DFT results

Crystal & Symmetry & Theory & Result \\
\hline
MgRu$_{2}$Sb$_{2}$ & No. 139 & r2SCAN meta-GGA & field gradient Vzz (Mg) -0.73 ×10²¹ V/m²; field gradient's asymmetry (Mg) 0.00; quadrupole coupling size (Mg) 3.49 MHz; highest NQR line (Mg) 1.05 MHz; field gradient Vzz (Ru) -0.41 ×10²¹ V/m²; field gradient's asymmetry (Ru) 0.00 \\
Mg$_{3}$Pd$_{12}$Te & No. 123 & r2SCAN meta-GGA & field gradient Vzz (Te) 8.31 ×10²¹ V/m²; field gradient's asymmetry (Te) 0.00 \\